1. amorphous In-Ga-Zn-O (In:Ga:Zn = 2:1:3), O atom (bonded to 2 In and 2 Ga; 3.26 Å from the defect) at an O vacancy holding one H (charge -1; as H on metal; the missing O was bonded to 1 In and 3 Zn; nearest metals Zn at 2.0 Å, Zn at 2.2 Å, In at 2.2 Å, Zn at 2.4 Å and Zn at 3.2 Å): r2SCAN meta-GGA (remark: not checked against measurements; a learned potential made the glass; it may ionize in a larger cell; metals trap two of the electrons, and in HSE06 such forms are almost never as stable as charge +1; without the cell's charged background, about 0.2 eV higher per unit of positive charge; with the core hole its sign may differ) ΔE$_{B}$(O 1s, initial state) with respect to the pristine-film O average 0.87 eV, initial-state O 1s core-level binding energy shift relative to the same atom in the defect-free structure 0.21 eV
2. amorphous Ga-Zn oxide (Ga:Zn = 5:1), O atom (bonded to 3 Ga; 3.79 Å from the defect) at interstitial H (charge -1; as a hydroxyl; nearest metals Ga at 2.3 Å, Zn at 2.4 Å, Ga at 2.6 Å, Ga at 3.1 Å and Zn at 3.2 Å): r2SCAN meta-GGA (remark: not checked against measurements; a learned potential made the glass; metals trap two of the electrons; without the cell's charged background, about 0.2 eV higher per unit of positive charge; with the core hole its sign may differ) ΔE$_{B}$(O 1s, initial state) with respect to the pristine-film O average 0.14 eV, initial-state O 1s core-level binding energy shift relative to the same atom in the defect-free structure 0.02 eV
3. amorphous In-Ga-Zn-O (In:Ga:Zn = 2:1:2), O atom (neighbours Ga at 1.82 Å (which has 4 O), Zn at 2.02 Å (3 O), In at 2.31 Å (6 O), In at 2.42 Å (6 O); 3.15 Å from the defect) at an O vacancy holding one H (charge +1; as H on metal; the missing O was bonded to 3 In and 1 Zn; nearest metals In at 1.8 Å, Zn at 2.0 Å, In at 2.2 Å, Ga at 3.5 Å and Zn at 3.7 Å): r2SCAN meta-GGA (remark: not checked against measurements; a learned potential made the glass; includes a lasting rearrangement of the glass; without the cell's charged background, about 0.2 eV higher per unit of positive charge; with the core hole its sign may differ) ΔE$_{B}$(O 1s, initial state) with respect to the pristine-film O average 0.23 eV, initial-state O 1s core-level binding energy shift relative to the same atom in the defect-free structure 0.70 eV
4. a-InGaZnO$_{4}$ at a low density of 4.75 g/cm³, O atom (of a hydroxyl; neighbours Ga at 1.88 Å (which has 4 O), In at 2.14 Å (4 O); H at 0.967 Å; 0.97 Å from the defect) at two interstitial H from a split H2 (charge 0; as one H on metal and a hydroxyl; the metals nearest to either H are Zn at 1.9 Å, In at 1.9 Å, Ga at 2.4 Å, In at 2.5 Å and Zn at 3.2 Å): r2SCAN meta-GGA (remark: not checked against measurements; a learned potential made the glass; with the core hole its sign may differ) ΔE$_{B}$(O 1s, initial state) with respect to the pristine-film O average 1.83 eV, initial-state O 1s core-level binding energy shift relative to the same atom in the defect-free structure 2.61 eV
5. amorphous In-Ga-Zn-O (In:Ga:Zn = 10:1:1), O atom (bonded to 3 In and 1 Zn; 2.58 Å from the defect) at an O vacancy with one H 2.1 Å away (charge -1; as H on metal; the missing O was bonded to 3 In and 1 Zn; the metals nearest to the vacant site are In at 1.6 Å, In at 1.8 Å, Zn at 2.4 Å, In at 2.8 Å and In at 3.5 Å): r2SCAN meta-GGA (remark: not checked against measurements; a learned potential made the glass; it may ionize in a larger cell; metals trap two of the electrons, and in HSE06 such forms are almost never as stable as charge +1; without the cell's charged background, about 0.2 eV higher per unit of positive charge; with the core hole its sign may differ) ΔE$_{B}$(O 1s, initial state) with respect to the pristine-film O average -0.27 eV, initial-state O 1s core-level binding energy shift relative to the same atom in the defect-free structure -0.06 eV
6. indium zinc oxide (amorphous, 1 In per 1 Zn), O atom (bonded to 3 In and 1 Zn; 2.61 Å from the defect) at an O vacancy holding one H (charge -1; as H on metal; the missing O was bonded to 1 In and 3 Zn; nearest metals Zn at 2.2 Å, Zn at 2.2 Å, Zn at 2.2 Å, In at 2.3 Å and Zn at 2.7 Å): r2SCAN meta-GGA (remark: not checked against measurements; a learned potential made the glass; it may ionize in a larger cell; metals trap two of the electrons, and in HSE06 such forms are almost never as stable as charge +1; without the cell's charged background, about 0.2 eV higher per unit of positive charge; with the core hole its sign may differ) ΔE$_{B}$(O 1s, initial state) with respect to the pristine-film O average -0.09 eV, initial-state O 1s core-level binding energy shift relative to the same atom in the defect-free structure -0.33 eV
7. gallium zinc oxide (amorphous, 1 Ga per 2 Zn), O atom (bonded to 2 Ga and 1 Zn; 1.81 Å from the defect) at an O vacancy (charge +2; the missing O was bonded to 1 Ga and 2 Zn; nearest metals Ga at 1.9 Å, Zn at 2.6 Å, Zn at 3.0 Å, Ga at 3.0 Å and Zn at 3.6 Å): r2SCAN meta-GGA (remark: not checked against measurements; a learned potential made the glass; without the cell's charged background, about 0.2 eV higher per unit of positive charge; with the core hole its sign may differ) ΔE$_{B}$(O 1s, initial state) with respect to the pristine-film O average 0.02 eV, initial-state O 1s core-level binding energy shift relative to the same atom in the defect-free structure 0.01 eV
8. amorphous In-Ga-Zn-O (In:Ga:Zn = 2:3:1), O atom (bonded to 1 In, 1 Ga and 1 Zn; 3.21 Å from the defect) at interstitial H (charge -1; as a hydroxyl; nearest metals Zn at 2.4 Å, Zn at 2.5 Å, In at 2.6 Å, Ga at 2.9 Å and Ga at 3.3 Å): r2SCAN meta-GGA (remark: not checked against measurements; a learned potential made the glass; metals trap two of the electrons, and in HSE06 such forms are almost never as stable as charge +1; includes a lasting rearrangement of the glass; without the cell's charged background, about 0.2 eV higher per unit of positive charge; with the core hole its sign may differ) ΔE$_{B}$(O 1s, initial state) with respect to the pristine-film O average -0.92 eV, initial-state O 1s core-level binding energy shift relative to the same atom in the defect-free structure -0.61 eV
9. indium gallium oxide (amorphous, 1 In per 5 Ga), O atom (bonded to 3 Ga; 2.87 Å from the defect) at an O vacancy holding one H (charge +1; as H on metal; the missing O was bonded to 3 Ga; nearest metals Ga at 1.9 Å, Ga at 2.1 Å, Ga at 2.4 Å, Ga at 3.4 Å and Ga at 3.6 Å): r2SCAN meta-GGA (remark: not checked against measurements; a learned potential made the glass; includes a lasting rearrangement of the glass; without the cell's charged background, about 0.2 eV higher per unit of positive charge; with the core hole its sign may differ) ΔE$_{B}$(O 1s, initial state) with respect to the pristine-film O average -0.28 eV, initial-state O 1s core-level binding energy shift relative to the same atom in the defect-free structure 0.34 eV
10. indium zinc oxide (amorphous, 1 In per 5 Zn), O atom (bonded to 3 In and 1 Zn; 3.15 Å from the defect) at an O vacancy (charge +2; the missing O was bonded to 3 In and 1 Zn; nearest metals In at 2.3 Å, In at 2.4 Å, In at 2.7 Å, Zn at 2.8 Å and Zn at 3.2 Å): r2SCAN meta-GGA (remark: not checked against measurements; a learned potential made the glass; without the cell's charged background, about 0.2 eV higher per unit of positive charge; with the core hole its sign may differ) ΔE$_{B}$(O 1s, initial state) with respect to the pristine-film O average 0.32 eV, initial-state O 1s core-level binding energy shift relative to the same atom in the defect-free structure 0.20 eV
11. indium gallium oxide (amorphous, 1 In per 1 Ga), O atom (bonded to 1 In and 2 Ga; 3.99 Å from the defect) at interstitial H (charge +1; as a hydroxyl; nearest metals Ga at 2.4 Å, Ga at 2.4 Å, In at 2.8 Å, In at 2.9 Å and Ga at 3.0 Å): r2SCAN meta-GGA (remark: not checked against measurements; a learned potential made the glass; includes a lasting rearrangement of the glass; without the cell's charged background, about 0.2 eV higher per unit of positive charge; with the core hole its sign may differ) ΔE$_{B}$(O 1s, initial state) with respect to the pristine-film O average 0.11 eV, initial-state O 1s core-level binding energy shift relative to the same atom in the defect-free structure 0.01 eV
12. amorphous In-Ga-Zn oxide (In:Ga:Zn = 4:1:1), O atom (bonded to 2 In and 1 Ga; 2.85 Å from the defect) at an O vacancy with one H 3.2 Å away (charge -1; as H on metal; the missing O was bonded to 2 In, 1 Ga and 1 Zn; the metals nearest to the vacant site are Ga at 1.5 Å, In at 1.9 Å, In at 2.1 Å, Ga at 3.7 Å and In at 3.8 Å): r2SCAN meta-GGA (remark: not checked against measurements; a learned potential made the glass; it may ionize in a larger cell; metals trap two of the electrons, and in HSE06 such forms are almost never as stable as charge +1; includes a lasting rearrangement of the glass; without the cell's charged background, about 0.2 eV higher per unit of positive charge; with the core hole its sign may differ) ΔE$_{B}$(O 1s, initial state) with respect to the pristine-film O average -0.29 eV, initial-state O 1s core-level binding energy shift relative to the same atom in the defect-free structure 0.07 eV
13. gallium zinc oxide (amorphous, 1 Ga per 5 Zn), O atom (bonded to 4 Zn; to 5 Zn without the defect; 2.85 Å from the defect) at an O vacancy with one H 2.6 Å away (charge -1; as H on metal; the missing O was bonded to 1 Ga and 2 Zn; the metals nearest to the vacant site are Zn at 1.4 Å, Zn at 1.5 Å, Zn at 1.8 Å, Ga at 2.5 Å and Zn at 2.9 Å): r2SCAN meta-GGA (remark: not checked against measurements; a learned potential made the glass; it may ionize in a larger cell; metals trap two of the electrons, and in HSE06 such forms are almost never as stable as charge +1; without the cell's charged background, about 0.2 eV higher per unit of positive charge; with the core hole its sign may differ) ΔE$_{B}$(O 1s, initial state) with respect to the pristine-film O average -0.14 eV, initial-state O 1s core-level binding energy shift relative to the same atom in the defect-free structure -0.32 eV
14. amorphous In-Ga-Zn-O (In:Ga:Zn = 3:2:1), O atom (bonded to 1 In, 1 Ga and 1 Zn; 2.57 Å from the defect) at an O vacancy holding two H (charge +2; as one H on metal and a hydroxyl; the missing O was bonded to 2 In, 1 Ga and 1 Zn; nearest metals Zn at 1.8 Å, Ga at 1.9 Å, In at 2.8 Å, In at 2.8 Å and In at 3.2 Å): r2SCAN meta-GGA (remark: not checked against measurements; a learned potential made the glass; without the cell's charged background, about 0.2 eV higher per unit of positive charge; with the core hole its sign may differ) ΔE$_{B}$(O 1s, initial state) with respect to the pristine-film O average 0.40 eV, initial-state O 1s core-level binding energy shift relative to the same atom in the defect-free structure 0.10 eV
15. amorphous In-Ga-Zn oxide (In:Ga:Zn = 1:3:2), O atom (bonded to 2 Ga and 2 Zn; to 1 Ga and 2 Zn without the defect; 3.88 Å from the defect) at interstitial H (charge -1; as a hydroxyl; nearest metals Ga at 2.5 Å, Zn at 2.5 Å, Zn at 2.6 Å, Ga at 2.7 Å and In at 2.9 Å): r2SCAN meta-GGA (remark: not checked against measurements; a learned potential made the glass; metals trap two of the electrons, and in HSE06 such forms are almost never as stable as charge +1; includes a lasting rearrangement of the glass; without the cell's charged background, about 0.2 eV higher per unit of positive charge; with the core hole its sign may differ) ΔE$_{B}$(O 1s, initial state) with respect to the pristine-film O average 0.83 eV, initial-state O 1s core-level binding energy shift relative to the same atom in the defect-free structure 0.53 eV
16. indium zinc oxide (amorphous, 5 In per 1 Zn), O atom (bonded to 4 In; 2.93 Å from the defect) at interstitial H (charge -1; as a hydroxyl; nearest metals Zn at 2.5 Å, In at 2.6 Å, In at 2.9 Å, In at 2.9 Å and In at 3.0 Å): r2SCAN meta-GGA (remark: not checked against measurements; a learned potential made the glass; it may ionize in a larger cell; metals trap two of the electrons, and in HSE06 such forms are almost never as stable as charge +1; without the cell's charged background, about 0.2 eV higher per unit of positive charge; with the core hole its sign may differ) ΔE$_{B}$(O 1s, initial state) with respect to the pristine-film O average 0.44 eV, initial-state O 1s core-level binding energy shift relative to the same atom in the defect-free structure -0.05 eV